DFT results

As measured, MgAl2H8 (P-3m1) has a density of 1.1 g/cm³. We ran DFT (r2SCAN) on MgAl2H8 in Cmmm and found that its density is 1.38 g/cm³, its E_compound − E_competing phases is 27 meV per atom and its cohesive energy of the solid is 2.60 eV atom⁻¹.
We ran DFT (r2SCAN) on the Zr-Fe-Al compound Zr4FeAl2 in Cmmm, #65 and found that its density is 5.86 g/cm³, its E_compound − E_competing phases is 88 meV per atom, its cohesive energy of the solid is 5.24 eV atom⁻¹ and its total DOS at the Fermi energy is 0.81 per eV per atom.